First-principles data

crystal; case; theory; remark; result
an O vacancy holding one H in amorphous In-Sn-Zn oxide (In:Sn:Zn = 1:1:1); Fermi level at the conduction band minimum, against ½O2 and ½H2; DD-PBE0; "a learned potential made the glass; not checked against measurements"; σ of the defect formation energy E^f over all sampled sites for q = +1 0.26 eV
an O vacancy in amorphous In-Hf oxide (In:Hf = 5:1); Fermi level at the conduction band minimum, against ½O2; HSE06 (relaxed in HSE06); "a learned potential made the glass; not checked against measurements; some of its traps are shallow in r2SCAN, and may ionise in a larger cell"; σ of the defect formation energy E^f over all sampled sites for q = 0 0.48 eV
an O vacancy holding one H in amorphous In-Sn oxide (In:Sn = 5:1); Fermi level at the conduction band minimum, against ½O2 and ½H2; HISS; "a learned potential made the glass; not checked against measurements"; σ of the defect formation energy E^f over all sampled sites for q = +1 0.53 eV
O-site F in amorphous Ga-Zn mixed oxide ([Ga]:[Zn] = 1:1); EF = E_CBM, μ referenced to ½F2 and ½O2; DD-PBE0; "a learned potential made the glass; not checked against measurements; some of its traps are shallow in r2SCAN, and may ionise in a larger cell"; σ of the defect formation energy E^f over all sampled sites for q = -1 0.38 eV
O-site N in amorphous Ga-Zn mixed oxide ([Ga]:[Zn] = 2:1); EF = E_CBM, μ referenced to ½N2 and ½O2; HISS; "a learned potential made the glass; not checked against measurements, and a related check on crystals missed"; "σ of the defect formation energy E^f over all sampled sites for q = +1 0.37 eV; σ of the defect formation energy E^f over all sampled sites for q = -1 0.38 eV"
oxygen vacancy in amorphous In–Y–O (In:Y = 5:1); EF = E_CBM, μ = ½E(O2); DFT (r2SCAN); "a learned potential made the glass; not checked against measurements; some of its traps are shallow in r2SCAN, and may ionise in a larger cell; at some sites another trap is over 1 eV lower"; σ of the defect formation energy E^f over all sampled sites for q = 0 1.01 eV
O-site Cl in amorphous Ga-Zn mixed oxide ([Ga]:[Zn] = 5:1); EF = E_CBM, μ referenced to ½Cl2 and ½O2; HSE06 (relaxed in HSE06); "a learned potential made the glass; not checked against measurements"; "σ of the defect formation energy E^f over all sampled sites for q = +1 0.58 eV; σ of the defect formation energy E^f over all sampled sites for q = -1 0.81 eV"